Sr4Ti3O10 (I4/mmm), In on Ti's site by r²SCAN, against HSE06's band edges → acceptor ionization energy 0.46 eV, ionization energy of the deepest defect level, measured from the nearer band edge 0.46 eV
Ba2NaO (#67) by r2SCAN → rigidity modulus 5 GPa, Young's modulus E 14 GPa
Ta2CH2 (#164) by r2SCAN → elongation of the Wulff polyhedron 1, Wulff shape flatness 1.62, largest {hkl} Wulff area fraction 65 %, ⟨γ⟩_Wulff 1.29 J m-2, formation energy at a particle size of 5 nm -0.280 eV atom⁻¹, equilibrium morphology sphericity 0.81
Ti3Se4 (P63/m) by r²SCAN+rVV10 → elongation of the Wulff polyhedron 1.08, Wulff shape flatness 1, largest {hkl} Wulff area fraction 30 %, ⟨γ⟩_Wulff 0.87 J m-2, formation energy at a particle size of 5 nm -1.229 eV atom⁻¹, equilibrium morphology sphericity 0.97
chalcopyrite CuInSe2 (I-42d) by r²SCAN+rVV10 → volumetric mass density 5.77 g cm⁻³, energy above the convex hull of competing phases -33 meV atom⁻¹, cohesion energy 3.58 eV atom⁻¹, density of states at the Fermi energy 0.00 per eV per atom [measured: density = 5.65 g/cm³ (chalcopyrite), cohesive energy = 3.239 eV per atom (mass spectrometry)]
CaMg11Al (C2/m) by r2SCAN → bulk elastic modulus 39 GPa
Sr2Au3Hg (Cm) by r²SCAN+rVV10 → volumetric mass density 10.74 g cm⁻³, energy above the convex hull of competing phases 7 meV atom⁻¹, cohesion energy 3.39 eV atom⁻¹, density of states at the Fermi energy 0.42 per eV per atom
Ga3IrTi2 (#194), (20-21) face by r2SCAN → surface energy γ 1.47 J m-2
Al7Cu5Zr (#44) by r2SCAN → calculated band gap 0.00 eV
Ni4Mn (#87), Si interstitial by r2SCAN (remark: with the framework broken) → binding energy of a single interstitial Si atom -1.50 eV
Al2Ir3Ta (#123), (100) face by r2SCAN → workfunction 4.34 eV
HfSnO4 (P2/c) by G₀W₀@r²SCAN (with r²SCAN's spin-orbit coupling added) → calculated difference between the direct and fundamental band gaps (G0W0+SOC) 0.06 eV
CuSr2O4 (#139) by r²SCAN+rVV10 → formation energy from the elements -2.09 eV atom⁻¹
ZnAgPrAs2 (#156) by r2SCAN → V/N 22.4 Å^3/atom
calcium metagermanate (CaGeO3) (#63), put: Y, on: Ca, density: saturated, kelvin: 300, level: hse06-edges by py-sc-fermi, on r²SCAN's energies with HSE06's band edges (remark: or more) → Fermi level position below the conduction band minimum at 300 K 0.43 eV
Hf3K2Se6 (#162) by r2SCAN → bulk elastic modulus 42 GPa
Ru2CeCP (#63), (132) face by r²SCAN+rVV10 → workfunction 3.56 eV
InPbTe2 (#166), neutral In vacancy defect, In-rich growth conditions by r²SCAN+rVV10 → E_f 0.53 eV
ZrMnO3 (#148) by HSE06 → V/N 12.3 Å^3/atom
defect chalcopyrite HgGa2Te4 (I-4) by G₀W₀@r²SCAN (with r²SCAN's spin-orbit coupling added) → calculated minimum direct band gap (G0W0+SOC) 1.43 eV, calculated difference between the direct and fundamental band gaps (G0W0+SOC) 0.00 eV
Ga2Mg2S5 (#164) by r²SCAN+rVV10 → V/N 19.9 Å^3/atom
Zr10ZnBa15O35 (#82), nonmagnetic calculation by r2SCAN → V/N 16.1 Å^3/atom
Pd2Sr3As3 (#63) by r2SCAN → formation energy from the elements -1.11 eV atom⁻¹
bcc chromium metal, nonmagnetic calculation by r2SCAN → formation energy from the elements 0.26 eV atom⁻¹
Zr2HfSe6 (#164) by HSE06+D3 → magnetic moment 0.00 μ_B/atom
fergusonite praseodymium niobate, H interstitial by the study of a defect (r²SCAN+rVV10, against HSE06's band edges) → defect formation energy E_f (E_F at midgap, most favorable chemical potentials) 0.49 eV
GeSiSe3 (#14) by vdW-DF3-opt2 → calculated band gap 1.51 eV
Ca2Ir2Ga (C2/c) by r²SCAN+rVV10 → rigidity modulus 37 GPa, Young's modulus E 97 GPa
MgCs2Cl4 (#139) by r2SCAN → magnetic moment 0.00 μ_B/atom
magnesium indium telluride (MgIn2Te4) (#166) by r²SCAN+rVV10 → V/N 30.0 Å^3/atom
Ag2Te4O11 (#2) by r2SCAN → total (electronic + ionic) dielectric constant 20.8
Hg7In32CrSe24 (P1), (1-10) surface by r²SCAN+rVV10 → surface energy γ 0.42 J m-2